Simulation summary

Calculations on SrCaGaGeN (P2<sub>1</sub>/m) (at 300 K) with r²SCAN yield a frequency at 50% cumulative lattice thermal conductivity of 55 cm-1 and a frequency at 90% cumulative lattice thermal conductivity of 110 cm-1.

With r2SCAN+rVV10, we obtain for chalcopyrite silver indium diselenide (I-42d) (at 300 K) a frequency at 50% cumulative lattice thermal conductivity of 33 cm-1 and a frequency at 90% cumulative lattice thermal conductivity of 94 cm-1.

With r²SCAN, we obtain for Ca<sub>2</sub>SiF<sub>8</sub> (C2/m) (at 300 K) a frequency at 50% cumulative lattice thermal conductivity of 75 cm-1 and a frequency at 90% cumulative lattice thermal conductivity of 231 cm-1.

Calculations on ScTaO<sub>4</sub> (scandium tantalate) (P2<sub>1</sub>/c) (at 600 K) with r²SCAN yield a frequency at 50% cumulative lattice thermal conductivity of 86 cm-1 and a frequency at 90% cumulative lattice thermal conductivity of 261 cm-1.